DFT results

[DFT (r2SCAN)] Na1 P2 S6 Tb1 [P-1, No. 2]: bulk modulus = 29 GPa
[DFT (r2SCAN)] Cd3 Hg1 [P63/mmc, No. 194]: rigidity modulus = 12 GPa, elastic modulus = 32 GPa
[r²SCAN+rVV10] Ge1 Hg1 Te1 [P3m1, No. 156]: rigidity modulus = 13 GPa, elastic modulus = 34 GPa
[HSE06+D3] AgAl3As2Se2 [P-4m2]: theoretical smallest direct gap = 2.21 eV, theoretical E_gap with SO coupling = 2.09 eV, mass density = 4.49 g/cc, energy relative to competing phases = 33 meV atom⁻¹
[r²SCAN+rVV10] In3 Sb1 Te2 [Immm, No. 71]: rigidity modulus = 27 GPa, elastic modulus = 69 GPa
[DFT (r2SCAN)] Si2 V1 [Fddd, No. 70]: mean formation energy of a set of vacancies = 1.70 eV
[RPBE] Cu2ZnSnSe2S2 [Fmm2], (100) surface: RPBE ΔE_ads(*N) = 2.33 eV
[DFT (r2SCAN)] Au1 Sn1 Ti6 [Pm-3, No. 200]: mass density = 7.31 g/cc, energy relative to competing phases = 10 meV atom⁻¹, cohesive energy = 4.70 eV per atom, N(EF) = 0.61 per eV per atom
[DFT (r2SCAN)] Y3Pd5 [P-62m], (11-21) surface (remark: on the first side of (11−21), C next to Y, H to Pd and Y): kinetic barrier to dissociation of surface-bound CH4 with the r2SCAN meta-GGA = 0.97 eV, r²SCAN barrier height Eb for dissociative chemisorption of gaseous CH4 = 0.761 eV, DFT-r2SCAN energy of side-by-side CH4 dissociation products = -0.17 eV, r2SCAN transition-state energy for CH4 dissociation = 0.76 eV
[DFT (r2SCAN)] Y16Bi15CrO48 [P1]: mass density = 7.02 g/cc, cohesive energy = 5.55 eV per atom
[DFT (r2SCAN)] C1 Mg2 Sc2 [R-3m, No. 166]: mass density = 2.48 g/cc, energy relative to competing phases = 3 meV atom⁻¹, cohesive energy = 4.18 eV per atom, N(EF) = 0.44 per eV per atom
[r²SCAN+rVV10] RbAgSe4 [P212121], (014) surface: E_surf = 0.3 J/m2